When Li on Cd's site in Ag2CdSnSeS3 (space group Cm) (in the growth that favours it most) is calculated with r2SCAN+rVV10 with HSE06 band edges, the formation energy (charge +1, Fermi level at VBM) is 1.48 eV, the formation energy (charge 0, Fermi level at VBM) is 0.91 eV and the formation energy (charge -1, Fermi level at VBM) is 0.98 eV.

When Tm on Ca's site in CaZrSi2O7 (space group C2) (in the growth that favours it most) is calculated with r2SCAN with HSE06 band edges (remark: further charges may be stable), the formation energy (charge +1, Fermi level at VBM) is -4.07 eV and the formation energy (charge 0, Fermi level at VBM) is 1.03 eV.